Simulation summary

| Crystal | System | Theory | Remark | Shortest Si–Si bond length [Å] | Maximum Si–Si bond length [Å] | Bond distance R(Si–Ge) [Å] | r(Si_surf–O_ads) [Å] |
|---|---|---|---|---|---|---|---|
| buckled-dimer Si0.5Ge0.5(100)p(2×2) surface without adsorbates | surface Si atom (bonded to 2 Si and Ge, and to O of the adsorbate; 0.7 Å below the adsorbate-free surface's top heavy atom) beside intact adsorbed HCOOH, adsorption density 0.82 nm⁻² | r²SCAN+rVV10 | one random arrangement of the alloy | 2.35 | 2.36 | 2.49 | 1.83 |